Computed values

[r2SCAN] amorphous ternary oxide containing gallium and zinc in a mole ratio of 2 to 1, O atom (neighbours Ga at 1.84 Å (which has 4 O), Ga at 1.87 Å (4 O), Zn at 2.06 Å (2 O); 3.32 Å from the defect) at an O vacancy (charge 0; the missing O was bonded to 2 Ga and 2 Zn; nearest metals Zn at 1.6 Å, Zn at 1.6 Å, Ga at 1.9 Å, Ga at 2.5 Å and Ga at 3.5 Å) (remark: not checked against measurements; a learned potential made the glass; with the core hole its sign may differ): initial-state O 1s binding-energy shift (relative to its element's mean in the defect-free film) = 0.54 eV, initial-state O 1s binding-energy shift (relative to the same atom without the defect) = -0.26 eV
[DLPNO-CCSD(T)/CBS//B3LYP-D4 plus ωB97M-V/SMD solvation] the aqueous cleavage of the Si-Si bond of SiH(OH)2-SiH3 (a cluster model of silicon) by HF2⁻ with NH4⁺, 3 further explicit waters, etchant at 1 mol/L, its parts already together, associative path (remark: this method missed its lab check): Gibbs energy of the reactant complex relative to the separated reactants (25 °C) = 18.7 kJ/mol, Gibbs energy of the first transition state relative to the separated reactants (Si-F forms, 25 °C) = 54.3 kJ/mol, Gibbs energy of the first intermediate relative to the separated reactants (adduct, 25 °C) = 45.6 kJ/mol, Gibbs energy of the second transition state relative to the separated reactants (Si-Si breaks, 25 °C) = 66.7 kJ/mol, Gibbs energy of the second intermediate relative to the separated reactants (with the bond broken and a new group on the center, 25 °C) = 48.2 kJ/mol, Gibbs energy of the product complex relative to the separated reactants (25 °C) = -116.9 kJ/mol
[optB88-vdW//rev-vdW-DF2] NH3 adsorbate on Ru(10-15) predosed with 1.2 dmpd per square nanometre, 1.69 nm² cell, dmpd: 2,4-dimethylpentadienyl (remark: the same calculation in rev-vdW-DF2 missed its lab check on clean surfaces; the clean surface's cell may differ in width): change in adsorption energy from the clean surface (positive if weaker) = 0.13 eV
[ωB97M-V/SMD//B3LYP-D4 with no outer waters] [SbBr(OH)2(H2O)] in water, seesaw, S = 0: Wiberg bond order from Sb to Br = 0.64, lowest Wiberg bond order from Sb to hydroxide = 0.70, highest Wiberg bond order from Sb to hydroxide = 0.71, Wiberg bond order from Sb to water = 0.21
[r2SCAN+rVV10] Si0.5Ge0.5(100), with OH on each dimer's Si and H on its Ge, on alternate sides of the row, band of the Ge-H stretch of GeH bonded to three Si (one mode per cell) at the reacting site before the step O-H* + SiMe3(NMe2) → O-SiMe3* + HNMe2, 1.2 nm² cell (remark: one random arrangement of the alloy): harmonic wavenumber = 2042 cm-1, anharmonic wavenumber (Morse estimate) = 1959 cm-1, harmonic wavenumber with D in place of H = 1453 cm-1
[PBEsol on rescaled r2SCAN geometries] TiSi2 [Cmcm, orthorhombic], freestanding 0.78-nm-diameter nanowire oriented along the [100] direction, modeled as a periodic Ti4Si8 cell of 12 atoms (remark: not checked against measurements): excess energy over the bulk crystal (0 K) = 1.025 eV/atom, excess energy per nominal surface area (0 K) = 2.30 J/m²
[r2SCAN+rVV10] amorphous Ta2O5, reaction Ta-O + CH3OH → Ta-OCH3 + H-O of one molecule with one Ta-O bond, at one 1.97 Å bond picked for a low transition state and for a low product, with the attacked Ta bonded to 6 O, and the leaving O to 2 Ta at an angle of 171° to the bond, with the molecule beside it, before it reacts (remark: a learned potential made the glass; other bonds change too): Bader charge of the attacked Ta = 2.96 e, Bader charge of the leaving O = -1.17 e, Bader charge of the molecule's O = -1.22 e, Bader charge of the transferred H = 0.65 e
[HSE06-D3(BJ)//r2SCAN+rVV10] OH-terminated α-cristobalite SiO2(101) with 4.9 OH nm⁻² as single silanols, reaction O-AlMe(OiPr)* + N2O → O-Al(OMe)(OiPr)* + N2 (oxidant's insertion; following O-H* + AlMe2(OiPr) → O-AlMe(OiPr)* + CH4; the grafted Al is bonded to one O and one OH of the surface), 1.63 nm² supercell (remark: not checked against measurements): adsorption energy before reaction (negative if bound) = -0.28 eV, reaction energy (from the separated reactants to the separated products) = -3.19 eV, reaction energy (from the separated reactants to the adsorbed products, before desorption) = -3.34 eV, desorption energy of the gaseous product = 0.15 eV
[r2SCAN+rVV10] zb-AlN:Li,Si with Li on 2.08% and Si on 4.17% of cation sites, fully relaxed, single Al45Si2LiN48 SQS (remark: not checked against measurements): lattice constant a = 4.360 Å
[HSE06] zinc-blende GaP [F-43m, cubic], complex of magnesium substituting for gallium and a vacancy on the phosphorus sublattice, charge +1, spin 1/2, about C3v symmetry, nucleus: Ga with 3 P at 2.32 Å, with the most spin, mean of 3 alike (remark: this charge is never the stable one): net spin on the atom (in its Voronoi cell) = 0.181 electrons, net s spin on the atom (in its PAW sphere) = 0.005 electrons, net p spin on the atom (in its PAW sphere) = 0.074 electrons, net d spin on the atom (in its PAW sphere) = 0.003 electrons
[RPBE//r2SCAN+rVV10] otherwise H-terminated Ge(110), reaction SiF4(g) → SiF3* + F* (dissociative adsorption) at two bonded surface atoms (bare Ge and bare Ge), 1.36 nm² surface cell (remark: r2SCAN+rVV10 missed its lab check on barriers; a higher saddle may lie on the way): activation barrier (from the adsorbed state) = 1.02 eV, transition-state energy (relative to the separated reactants) = 1.21 eV, reverse barrier = 1.04 eV, overall barrier (largest rise from any state to a later one) = 1.21 eV
[PBEsol] bare Ir(111), band of the symmetric C-H stretch of CH3 bonded to Si (3 modes per cell) at the reacting site after the step SiHMe3 → SiMe3* + H*, 1.0 nm² cell (remark: not checked against measurements; the product may have lower forms): infrared intensity (per cell, field normal to the surface) = 0.1 km/mol
[r2SCAN] HfN [Fm-3m, cubic], iodine hopping between interstitial positions, I on a N site with the N atom pushed out at rest, highest saddle for 3D diffusion, I coordinated by 4 N and 4 Hf, host N and Hf displaced from lattice sites: Bader charge of I = -0.37 e, Bader volume of I = 19.4 Å³
[rev-vdW-DF2] amorphous InGaZnO4 slab bearing 6.9 OH per square nanometer of surface, band of the antisymmetric Mo-O stretch of O bonded to Mo (one mode per cell) at the reacting site after the step O-H* + MoO2Cl2 → O-MoO2Cl* + HCl, cell area 1.2 nm² (remark: one small patch, and a learned potential made the glass; the product may have lower forms): mean length of the stretching bonds = 1.719 Å
[ωB97X-D3(BJ)] gaseous Ti(CH3S)Br3: dipole moment = 2.30 D
[rev-vdW-DF2 on r2SCAN+rVV10 geometries] Si2N2O in the amorphous state, reaction Si-N + H2S → Si-SH + H-N of one molecule with one Si-N bond, for one typical Si–N bond of length 1.75 Å, Si bound to 1 O and 3 N, departing N bound to 3 Si, Si–N–Si angles of 87° and 134° to this bond (remark: not checked against measurements; a learned potential made the glass): energy of the molecule beside the bond before it reacts (relative to the free gas and the empty glass) = 0.09 eV